| compound | space group | case | theory | atomic volume [A^3/atom] |
|---|---|---|---|---|
| Y8ON | P-1, No. 2 | 2/2 superlattice | DFT-PBEsol | 27.7 |
| CaCdP | C2/m | - | DFT-HSE06 | 24.3 |